Simulation summary

Ti2Ni2Rh2GaAl (P-4m2) | DFT-r2SCAN | mean Bader basin volume (Ti): 9.3 Å³ | mean Bader basin volume (Ni): 14.0 Å³ | mean Bader basin volume (Rh): 19.9 Å³ | mean Bader basin volume (Ga): 13.0 Å³ | mean Bader basin volume (Al): 7.0 Å³
FeNbTe₂ (P2₁/c) | r2SCAN+rVV10 | resistivity times mean free path along worst axis: 219 ×10⁻¹⁶ Ω m² | spin polarisation of current: 76 %
Pr₃Pt₂ (R3̄) | DFT-r2SCAN | interband ε2 (3 eV): 9.1 | interband ε2 (5 eV): 7.3
NiZr6N4 (Cmcm) | DFT-r2SCAN | interband ε2 (0.5 eV): 80 | interband ε2 (0.75 eV): 46 | interband ε2 (1 eV): 38 | interband ε2 (1.25 eV): 30 | interband ε2 (1.5 eV): 25 | interband ε2 (2 eV): 17
PbCo₂V₂O₈ (I4₁cd) | r2SCAN+U | shear modulus: 46.8 GPa | Young's modulus: 120 GPa | Poisson ratio: 0.28 | density: 5.68 g/cm³ | hydrostatic bulk modulus: 90.1 GPa | universal anisotropy index: 0.01
Ni₆Pt₅Cu (Immm) | DFT-r2SCAN | resistivity times mean free path along worst axis: 9.41 ×10⁻¹⁶ Ω m² | spin polarisation of current: 48 %
MnGa (I4₁/amd) | DFT-r2SCAN | width of hyperbolic range: 0.00 eV | mean interband ε2 from 800 to 2500 nm: 26
Zr₂Ti₃In₃ (Immm) | DFT-r2SCAN | resistivity times mean free path along worst axis: 37.4 ×10⁻¹⁶ Ω m²